DFT results

Ir2Rh3Ag [P3m1]; OFR2; heat of formation: 0.12 eV/atom
V2MgO2F8 [#12], biaxially strained by -1% in the (001) plane; HSE06+D3; lattice constant a: 8.436 Å; lattice constant b: 6.346 Å; lattice constant c: 7.647 Å; density ρ: 2.801 g/cm3; average nearest-neighbor distance: 1.747 Å; minimum first-shell coordination distance d_min of O: 1.544 Å
ordered In0.5Ga0.5N [#164], using the InAlN2 cell parameters; HISS; conduction-band effective mass: 0.18 mₑ
Sn2BAs [#63]; PET-OMAD-S (machine-learned potential); heat of formation: 0.26 eV/atom
ordered ZnS0.25Se0.75 [#38], -1% [010] uniaxial strain; r2SCAN; conduction-band effective mass: 0.15 mₑ
CdNiLa2O6 [#148], ordered R-3 structure with 50% unlike-atom pairs; PBEsol; energy relative to the R-3 ordering with 57% unlike pairs: 63.76 meV atom⁻¹
HgZn2Se2Te [#8]; PET-MAD-S 1.6 (machine-learned potential); isotropic shear modulus μ (Hill approximation): 21.98 GPa; VRH Young's modulus: 57.64 GPa; polycrystalline Poisson's ratio ν (Hill average): 0.311; speed of sound (longitudinal, polycrystalline): 3.542 km s⁻¹; transverse sound velocity v_t of the polycrystalline aggregate: 1.854 km s⁻¹; Debye characteristic temperature from elastic data: 206.6 K
C20H16Cl4Cu4P4 [#2]; r2SCAN+D3(BJ); volume per atom: 12.3 A^3/atom
Ni6In2SnSb [P-6m2]; BLYP (remark: doubtful: it includes the strain energy of another functional's geometry); heat of formation: 0.12 eV/atom
ordered Hf0.5Zr0.5S1.25Se0.75 [#6], under +1.5% shear between [100] and [010]; r2SCANh; computed lowest direct bandgap: 1.381 eV
GaCo4 [#87], FM ordering; HSE06; density of states N(E) averaged over approximately E_F ± 0.4 eV: 0.326 states/eV per atom; spin polarization near the Fermi level: -30.16 %; highest spin magnetic moment among all atomic sites: 1.775 Bohr magnetons
Fe2Ca3O5F2 [#139]; r2SCAN (remark: doubtful: two programs disagree under PBEsol); density of states N(E) averaged over approximately E_F ± 0.4 eV: 0.196 states/eV per atom
Ba4AsS3 [#221]; r2SCAN; polycrystalline Poisson's ratio ν (Hill average): 0.282; speed of sound (longitudinal, polycrystalline): 3.973 km s⁻¹; transverse sound velocity v_t of the polycrystalline aggregate: 2.187 km s⁻¹; Debye characteristic temperature from elastic data: 223.9 K
C22H14N2 [#14], at p = 4 GPa; r2SCAN0; computed lowest direct bandgap: 3.471 eV
AuNi4Hf [#216]; PBEsol; density of states N(E) averaged over approximately E_F ± 0.2 eV: 0.638 states/eV per atom; isotropic shear modulus μ (Hill approximation): 100.7 GPa; VRH Young's modulus: 261.5 GPa; c11: 334.2 GPa; c12: 156.8 GPa; c44: 109.7 GPa
AgAuBa [#12], -1.5% [100] uniaxial strain; vdW-DF-C09; density of states N(E) averaged over approximately E_F ± 0.2 eV: 0.393 states/eV per atom
Mg2BaP2O8 [#147], biaxially strained by -3% in the (0001) plane; HSE06; conduction-band effective mass: 0.51 mₑ
CuPdPtRu [#216]; r2SCAN+rVV10; heat of formation: 0.18 eV/atom
Fe2SrO4 [#74]; r2SCAN; conduction-band effective mass: 1.30 mₑ
strontium digallide [#191], +3% [1-100] uniaxial strain; MACE-MPA-0 (machine-learned potential); volume per atom: 26.5 A^3/atom
Mg2Ba2Sb2O [#139]; r2SCAN; volume per atom: 27.3 A^3/atom
TiNbMoCo [Imm2]; r2SCAN+rVV10; density of states N(E) averaged over approximately E_F ± 0.2 eV: 1.051 states/eV per atom; average electron speed at the Fermi level: 3.089 10⁵ m/s
Pb2MgZnSe4 [Pmmm], on the lattice of Pb2CdZnSe4; HSE06; computed E_g: 0.00 eV
AuGeSb [#216], +1% [110] uniaxial strain; r2SCAN-L; computed E_g: 0.00 eV